Computed values

formula; symmetry; expt.; functional; remark; E_f [eV/atom]
MoGeSi; I4mm, No. 107; -; GGA-PBE; -; -0.30
HfZrTa₂O₈; P4̄m2, No. 115; -; SevenNet-l3i5 (machine-learned potential); -; -2.88
InGaAlN₃; P2₁, No. 4; -; RPBE; doubtful: it includes the strain energy of another functional's geometry; -0.36
CaTiO2S; P3m1; -; GGA-PBE; -; -2.51
lanthanum aluminum germanide; I4₁md, No. 109; -; GGA-PBE; -; -0.72
Mg6S3SeTe2; P3m1; -; PW91; -; -1.26
HfWN₂; P6̄m2, No. 187; -; vdW-DF-cx; -; -1.19
CoAl₃; P4/mmm, No. 123; CoAl3 (phase not stated): formation enthalpy -36.4 kcal/mol (298 K); GGA-PBEsol; -; -0.28